Ruddlesden-Popper Sr2CoO4 was studied in DFT-PBEsol, where its ΔHf equals -2.2 eV atom⁻¹.